Formula, Case, Method, Quadrupole coupling eQVzz/h of ⁷⁵As [MHz], Net spin on the atom (in its Voronoi cell) [electrons]
gallium arsenide, "As_Ga-B_Ga complex, charge +1, spin 1/2, about Cs symmetry, nucleus: As with 1 B at 2.14 Å and 3 Ga at 2.49 Å, 3.43 Å from the atom with the most spin", PBEsol on HSE06 geometries, 29.2, 0.021